DFT results

* Ba3V2Se8 (space group R-3m): r2SCAN+rVV10 nearest neighbours (V–Se) 2.25 Å, nearest neighbours (Ba–Se) 3.15 Å
* HgCdTe2 (space group Pnma), at 300 K: r2SCAN+rVV10 median speed (heat carriers along the best direction) 0.90 km/s, median lifetime (heat carriers along the best direction) 5.6 ps